{"compound": "Ba4Ga3Ge", "space_group": "Pmm2, #25", "system": "V_Ge^{×}, 32-atom simulation cell, with respect to the elemental phases", "method": "r2SCAN", "formation energy E_f [eV]": 1.94}
{"compound": "Ga5N2Sb3", "space_group": "Cm, #8", "method": "r2SCAN", "atomic volume [A^3/atom]": 20.6}
{"compound": "B2BaO6Zn2", "space_group": "P-1, #2", "system": "Ag_Zn, 1 out of 6", "method": "PBEsol", "total magnetic moment per cell [μB]": 1, "maximum site-projected spin moment [μB]": 0.319}
{"compound": "SSeSn", "space_group": "P6_3mc, #186", "method": "r²SCAN+D3(BJ)", "unit-cell parameter a [Å]": 3.743, "unit-cell parameter c [Å]": 12.15}
{"compound": "Se3Tl2Zr", "space_group": "P2_1/m, #11", "method": "PET-OMAD-S (machine-learned potential)", "E_form [eV/atom]": -0.87}
{"compound": "PbTe2Zn", "space_group": "P3m1, #156", "system": "2D form, 2L", "method": "HISS+SOC", "calculated direct gap Eg,dir [eV]": 1.485, "direction-averaged hole mass mh (harmonic mean) [m_e]": 0.575}
{"compound": "BrNaO2", "space_group": "P2_1/c, #14", "method": "HSE06", "calculated maximum bandgap in the neighbourhood of the Fermi energy [eV]": 3.656, "calculated highest occupied to lowest unoccupied eigenvalue gap [eV]": 3.656}
{"compound": "CoCuF8FeSr", "space_group": "Cmm2, #35", "method": "PBEsol", "degree of spin polarisation around EF [%]": -81.48, "maximum site-projected spin moment [μB]": 3.664, "alloy formation enthalpy from the Cmmm parent compounds SrCuCo2F8 and SrCuFe2F8 [meV per atom]": -3.091}